First-principles data

RuCo2Si3 (space group P4/mmm) was studied in PET-OMat-S (machine-learned potential), where its heat of formation equals -0.46 eV/atom.
Within DFT-PBEsol, Li2SrTaNbO7 (space group I4mm) (-1% uniaxial deformation along [001]) is found to have an average transverse strain of 0.147 %.
Y2MoN2O2 (space group P-6m2) (2.5 GPa) was studied in PW91, where its DOS within ~0.2 eV of E_F equals 0.278 states/eV per atom.
Within DFT-PBEsol, In3AlGa2P6 (space group P31m) (ε_biax = -2% in the (0001) plane) is found to have a min. optical phonon freq. at Γ (imag. as negative) of 60.75 cm⁻¹.
TiC (space group P6_3/mmc) was studied in revPBE, where its DOS within ~0.2 eV of E_F equals 0.129 states/eV per atom.
Rb2S3 (space group Cmc21) was studied in DFT (LDA), where its computed E_gap equals 1.14 eV.
A nanosheet of WS2 (+3.2% in-plane uniaxial strain perpendicular to the shortest lattice vector, other dimensions fixed) was studied in GFN1-xTB (tight binding), where its E_strain equals 10.27 meV/atom and its uniaxial stress (tension positive) equals 3.330 N/m.
LaTaO4 (space group Cmmm) was studied in HSEsol, where its computed E_gap equals 3.77 eV.